formula, space group, system, method, remark, result
"Si0.5Ge0.5(100), with OH on each dimer's Si and H on its Ge, on alternate sides of the row", -, "F atom (in C5H2F6O2; bonded to C; one of 6 alike) of reacted hexafluoroacetylacetone (enol) (inserted into a surface Ge-Si bond), coverage 0.82 per nm²", r2SCAN ΔSCF on r2SCAN+rVV10 geometries, "its lab check passed, but had no case like this; one random arrangement of the alloy; other products may be lower", "core-level F 1s binding energy (from the vacuum level of the adsorbate-free surface, calibrated to one measured line) 692.41 eV"
pristine GaN(101̄0), -, "C atom (bonded to H and 2 C; one of 4 alike) of intact adsorbed MgCp2, adsorbed at a surface density of 1.01 × 10¹⁴ per cm²", PBEsol ΔSCF on r2SCAN+rVV10 geometries, "not checked against measurements; partly dissociated, with a bond stretched by over 18%", "core-level C 1s binding-energy shift (relative to C bonded to H, 2 C and Mg in gaseous MgCp2) -0.57 eV"
AlCl₃ on the Al-terminated (110) surface of γ-TiAl bearing 6.6 I atoms per nm², -, 1.37 nm² surface supercell, optB88-vdW//rev-vdW-DF2, the same calculation in rev-vdW-DF2 missed its lab check on clean surfaces; the surface itself rearranges; may include a further rebuilding of the surface; it binds differently on the clean surface, change in adsorption energy from the clean surface (positive if weaker) 1.09 eV
rhombohedral LAO, -, "N_O–V_Al pair, charge +2, atom: O with 1 N at 1.28 Å and 4 La at 2.67 to 3.00 Å, 1.3 Å from the defect", r2SCAN meta-GGA, -, Bader charge of O (ground state) -0.74 e; change in the Bader charge of O (from the perfect crystal) 0.81 e
amorphous InZnO_x (In/Zn = 1/3), -, O atom (of those within 4 Å) whose 1s level changes most at an O vacancy holding one H (charge +1), r2SCAN ΔSCF, not checked against measurements; a learned potential made the glass; some sites aren't minima in HSE06; some sites include a lasting rearrangement of the glass, scatter (1σ) of the core-level O 1s binding-energy shift (over 21 sites) 0.31 eV
zircon-type ZrSiO₄, -, "F_O defect, total spin moment of 1 μB in the 0 charge state and 0 μB in the -1 charge state, with a metastable structure in the 0 charge state", DD-r2SCAN, "one charge is never the lowest (negative U); such barriers missed their lab check, and real ones can be far lower", classical capture barrier from the configuration-coordinate curves (electron capture at charge 0) 0.03 eV; Marcus capture barrier (electron capture at charge 0) 0.01 eV; Marcus capture barrier (hole capture at charge -1) 1.80 eV
otherwise H-passivated Si(001)-(2×1) surface, -, "band of the umbrella of GeH3 bonded to Ge (one mode per cell) at the reacting site after the step Ge2H6(g) → Ge2H5* + H* (at the two atoms of one dimer (bare Ge and bare Ge)), 2.4 nm² supercell", DFT (PBEsol), not checked against measurements; the product may have lower forms, "infrared intensity (per cell, field normal to the surface) 1.5 km/mol"
hydroxylated m-ZrO₂(1̄11) with 4.5 bridging OH groups per nm², -, "reaction O-H* + SiH2Cl2 → O-SiH2Cl* + HCl (first ligand exchange), surface cell area 1.33 nm²", RPBE//r2SCAN+rVV10, not checked against measurements, adsorption energy before reaction (negative if bound) -0.32 eV; reaction energy (from the separated reactants to the separated products) -0.10 eV
clean Pt(111), -, "O atom (in C12H9Co2O6; bonded to C; O-C 1.14 Å; one of 2 alike) of reacted dicobalt hexacarbonyl tert-butylacetylene (split into C12H9Co2O6 (on Pt) and H (on Pt)), adsorbed at a surface density of 0.94 × 10¹⁴ per cm²", r2SCAN+rVV10, other products may be lower, height above the adsorbate-free surface's top heavy atom 5.0 Å
Ta (tantalum), Im3̄m, "Bᵢ migration, P_B₂H₆ = P_H₂ = 1 bar, hypothetical dilute solution with compound formation suppressed", PBEsol + harmonic transition-state theory on rescaled r2SCAN geometries and vibrations, "the same calculation in r2SCAN missed its lab check on diffusivities; beyond the dilute limit, so only a formal value", log10 of the permeability in atoms/(m s) (100 °C) 12.9; log10 of the permeability in atoms/(m s) (400 °C) 19.5; log10 of the permeability in atoms/(m s) (800 °C) 22.6
γ-InSe (R3m) doped with Zn on 6.25% of the In sites (1.1×10²¹ cm⁻³), -, "bulk van der Waals crystal, ordered neutral dopants on the site next to 3 Se and 1 In in the layer's lower half along z, lattice fixed at undoped-host r2SCAN+rVV10 values, 3m site, without spin-orbit coupling", r2SCAN on r2SCAN+rVV10 geometries, "not checked against measurements; another form is close in energy, and other methods may prefer it", "dopant scattering potential for holes (rms matrix element times cell volume, between states 0.37 Å⁻¹ apart and 0.61 eV from the band edge) 210 eV Å³"
AlI₃ adsorbate on the CoAl(110) slab with mixed Al–Co termination and a pre-existing I adlayer of 3.3 atoms/nm², -, 0.91 nm² surface supercell, r2SCAN+rVV10//rev-vdW-DF2, the same calculation in rev-vdW-DF2 missed its lab check on clean surfaces; the slab's lower magnetic state isn't used, adsorption energy (negative if bound) -2.93 eV